At the DFT-PBE level, InSi2TaO8 [I-4m2] (on the lattice of BiSi2TaO8) shows a hole effective mass (harmonic mean over directions) of 2.574 m0.

According to WC, In2Ni3PBr [R3m] (-1% biaxial strain in the (0001) plane) has an electronic DOS in a window of about ±0.2 eV centered on the Fermi energy of 0.469 states/eV per atom.

According to PBE+D3, LiLaH2F2 [R3m] (at 8 GPa) has a theoretical VBM–CBM gap of 2.55 eV.

At the DFT-PBEsol level, Al5InN6 [P3m1] shows an a-axis lattice constant of 3.175 Å, a lattice constant c of 15.46 Å, a volumetric mass density of 4.108 g cm⁻³, a mean nearest-neighbor separation of 1.907 Å, a shortest N–neighbor distance in the first coordination shell of 1.876 Å and a longest N–neighbour distance in the first coordination sphere of 2.059 Å.

According to DFT-r2SCAN, a sheet of FeI2 has an E_form of -0.43 eV/atom.

According to DFT-PBE, LiPSe2 [P4/mmm] has a bulk modulus K of 63 GPa.

At the r2SCAN+D3(BJ) level, CdI2-type TiTe2 (-2.4% biaxial strain in the (0001) plane) shows an electronic DOS in a window of about ±0.2 eV centered on the Fermi energy of 0.422 states/eV per atom, a Fermi velocity averaged over the Fermi surface of 4.438 10⁵ m/s, a strain-induced change in total energy of 9.320 meV atom⁻¹ and an avg. in-plane stress (+ = tension) of -2.307 GPa.

At the DFT-PBEsol level, CoPtAgAl [F-43m] (on the lattice of RuPtAgAl) shows an electronic DOS in a window of about ±0.2 eV centered on the Fermi energy of 0.966 states/eV per atom, a Fermi velocity averaged over the Fermi surface of 3.263 10⁵ m/s, a near-E_F spin polarization of -53.51 % and a largest local spin magnetic moment μ_spin of 1.115 μ_B.

According to DFT-PBEsol, AlTaCSi [R3m] has an electronic DOS in a window of about ±0.2 eV centered on the Fermi energy of 0.269 states/eV per atom and a Fermi velocity averaged over the Fermi surface of 6.312 10⁵ m/s.

At the r2SCAN+rVV10 level, TaMoPt2Se8 [P-6m2] (-0.8% uniaxial strain along [1-100]) shows an a-axis lattice constant of 3.438 Å, a lattice constant c of 25.08 Å, a volumetric mass density of 8.360 g cm⁻³, a mean nearest-neighbor separation of 2.548 Å, a shortest Se–neighbor distance in the first coordination shell of 2.500 Å and a longest Se–neighbour distance in the first coordination sphere of 2.594 Å.

According to DFT-r2SCAN, AgCu2Sn [R-3m] (at 3 GPa) has an a-axis lattice constant of 4.438 Å, a lattice constant c of 21.68 Å, a volumetric mass density of 9.528 g cm⁻³, a mean nearest-neighbor separation of 2.648 Å, a shortest Sn–neighbor distance in the first coordination shell of 2.627 Å and a longest Sn–neighbour distance in the first coordination sphere of 3.257 Å.

According to PBE+D3(BJ), NbWS4 [P-6m2] (+3% biaxial strain in the (0001) plane) has a lowest q = 0 optical phonon frequency ν_opt (minus sign if imaginary) of 25.13 cm⁻¹.